Simulation summary

We ran r2SCAN+D3(BJ)-ATM on a neutral Br vacancy in a sheet of TiPBr (36-atom cell) and found that its total spin moment per cell is 0.968 μ_B and its highest spin magnetic moment among all atomic sites is 0.087 μ_B.
When a neutral zinc vacancy (V_Zn) in potassium zinc phosphide KZnP (space group #194) (24-atom supercell at -1% (0001) epitaxial strain) is calculated with r²SCAN (remark: doubtful), the total spin moment per cell is 0.215 μ_B and the highest spin magnetic moment among all atomic sites is 0.025 μ_B.
We ran PBEsol+U on the neutral hydrogen interstitial (H_i) in sodium orthovanadate (space group #121) (32-atom supercell at +2.4% (001) epitaxial strain) and found that its total spin moment per cell is 1 μ_B and its highest spin magnetic moment among all atomic sites is 0.897 μ_B.
We ran GGA-PBEsol on a neutral Ga vacancy in CuGaO2 (space group Pna21) (32-atom cell) (remark: doubtful) and found that its total spin moment per cell is 3 μ_B.
We ran r2SCAN+D3(BJ) on P substituting for Te in InTe (space group P63/mmc) (1 in 16) (remark: doubtful: the moment doesn't fit the electron count, so bands are partly filled on this k-mesh) and found that its total spin moment per cell is 0.556 μ_B and its highest spin magnetic moment among all atomic sites is 0.064 μ_B.
When Cd substituting for Ga in beta-GaSe (space group P63/mmc) (1 in 16) is calculated with optB88-vdW (remark: doubtful: the moment doesn't fit the electron count, so bands are partly filled on this k-mesh), the total spin moment per cell is 0.535 μ_B and the highest spin magnetic moment among all atomic sites is 0.051 μ_B.
We ran PBE+D3 on substitutional aluminum on the germanium site (Al_Ge) in Ge2SiN4 (space group #122) (1 in every 8 substituted) and found that its total spin moment per cell is 1 μ_B and its highest spin magnetic moment among all atomic sites is 0.087 μ_B.
We ran r²SCAN on a neutral Zn vacancy (site 2 of 3) in Zn3InAlO6 (space group R3m) (33-atom cell) and found that its total spin moment per cell is 2 μ_B and its highest spin magnetic moment among all atomic sites is 0.399 μ_B.
We ran GGA-PBEsol on a neutral sulfur self-interstitial (S_i) in copper chromium disulfide (space group #160) (cell size N_atoms = 28) and found that its total spin moment per cell is 21 μ_B and its highest spin magnetic moment among all atomic sites is 2.798 μ_B.
We ran LDA on substitutional zinc on the nickel site (Zn_Ni) in Ir-Co-Ni-Al compound IrCo2NiAl4 (space group #123) (1 in every 4 substituted) (remark: doubtful) and found that its total spin moment per cell is 0.001 μ_B.
When substitutional vanadium on the tungsten site in 2H-tungsten diselenide (1 in every 8 substituted) is calculated with LDA (remark: doubtful), the total spin moment per cell is 0.253 μ_B and the highest spin magnetic moment among all atomic sites is 0.116 μ_B.
When a neutral indium-on-antimony antisite defect (In_Sb) in ordered InAs0.5Sb0.5 (space group #156) (36-atom supercell at +1% (0001) epitaxial strain) is calculated with GGA-PBE (remark: doubtful), the total spin moment per cell is 0.240 μ_B and the highest spin magnetic moment among all atomic sites is 0.028 μ_B.
We ran GGA-PBE on a neutral fluorine vacancy (V_F) (next to 3 Ba and 1 Sr) in ordered Ba0.5Sr0.5F2 (space group #31) (cell size N_atoms = 24) and found that its total spin moment per cell is 1 μ_B and its highest spin magnetic moment among all atomic sites is 0.035 μ_B.
We ran GGA-PBEsol on Br substituting for O (site 2 of 3) in Pb2ZrTiO6 (space group I4mm) (1 in 18) (remark: doubtful) and found that its total spin moment per cell is 0.022 μ_B and its highest spin magnetic moment among all atomic sites is 0.247 μ_B.
We ran HSE on substitutional tin on the arsenic site (Sn_As) (site 5 of 5) in Ga3Al3PAs5 (space group #156) (20% Sn substitution) (remark: doubtful) and found that its total spin moment per cell is 0.002 μ_B and its highest spin magnetic moment among all atomic sites is 0.000 μ_B.
When substitutional antimony on the zinc site (Sb_Zn) (site 1 of 3) in ordered ZnSe0.8Te0.2 (space group #119) (20% Sb substitution) is calculated with GGA-PBEsol (remark: doubtful), the total spin moment per cell is 0.370 μ_B and the highest spin magnetic moment among all atomic sites is 0.072 μ_B.